Simulation summary

With DFT-r2SCAN, we obtain for La2IrZn16 (space group R3m) a real part of the relative permittivity at 633 nm of -6.9 and an absorptive part ε2 of the complex permittivity for 633 nm light of 25.
With DFT-r2SCAN, we obtain for Hf2Al3Ge3 (space group P-4m2) a real part of the relative permittivity at 633 nm of 4.5 and an absorptive part ε2 of the complex permittivity for 633 nm light of 26.
With DFT-r2SCAN, we obtain for Ca2Au4Ga3Ge (space group P-4m2) a real part of the relative permittivity at 633 nm of -14 and an absorptive part ε2 of the complex permittivity for 633 nm light of 14.
Calculations on PdAuIn2 (space group P-3m1) with DFT-r2SCAN yield a real part of the relative permittivity at 633 nm of -13 and an absorptive part ε2 of the complex permittivity for 633 nm light of 9.9.
With DFT-r2SCAN, we obtain for Ti2Ta2Rh (space group I4/mmm) a real part of the relative permittivity at 633 nm of -6.7 and an absorptive part ε2 of the complex permittivity for 633 nm light of 20.
Calculations on Ca3PdAl3Ge2 (space group P-62m) with DFT-r2SCAN yield a real part of the relative permittivity at 633 nm of 12 and an absorptive part ε2 of the complex permittivity for 633 nm light of 17.
With DFT-r2SCAN, we obtain for NiAs-type chromium antimonide a real part of the relative permittivity at 633 nm of 9.9 and an absorptive part ε2 of the complex permittivity for 633 nm light of 19.
With DFT-r2SCAN, we obtain for Zr2N (space group I4_1/amd) a real part of the relative permittivity at 633 nm of -1.7 and an absorptive part ε2 of the complex permittivity for 633 nm light of 18.
Calculations on Ca4Pd3Ga (space group Pmm2) with DFT-r2SCAN yield a real part of the relative permittivity at 633 nm of -6.3 and an absorptive part ε2 of the complex permittivity for 633 nm light of 13.
Calculations on WNi5Cu2 (space group I4/mmm) with DFT-r2SCAN yield a real part of the relative permittivity at 633 nm of -9.6 and an absorptive part ε2 of the complex permittivity for 633 nm light of 39.
Calculations on Hf6RuTe2 (space group P-62m) with DFT-r2SCAN yield a real part of the relative permittivity at 633 nm of 0.45 and an absorptive part ε2 of the complex permittivity for 633 nm light of 21.
Calculations on AgRhSnS3 (space group Cmcm) with DFT-r2SCAN yield a real part of the relative permittivity at 633 nm of 9.8 and an absorptive part ε2 of the complex permittivity for 633 nm light of 13.
Calculations on La3RuI3 (space group P2_1/m) with r²SCAN+rVV10 yield a real part of the relative permittivity at 633 nm of 6.6 and an absorptive part ε2 of the complex permittivity for 633 nm light of 4.6.
With DFT-r2SCAN, we obtain for ScZrMnNi3 (space group R3m) a real part of the relative permittivity at 633 nm of -3.1 and an absorptive part ε2 of the complex permittivity for 633 nm light of 22.
With DFT-r2SCAN, we obtain for NiPdAs (space group P4/nmm) a real part of the relative permittivity at 633 nm of 2.3 and an absorptive part ε2 of the complex permittivity for 633 nm light of 15.
With DFT-r2SCAN, we obtain for V6WGe (space group Pm-3) a real part of the relative permittivity at 633 nm of -4.4 and an absorptive part ε2 of the complex permittivity for 633 nm light of 30.